Compound & Symmetry & Case & Functional & Theoretical bandgap [eV] \\
\hline
Pd$_{6}$Ag$_{5}$Bi(0 1 0) surface & Cmmm & 6.2 Å film & HSE06 & 0.00 \\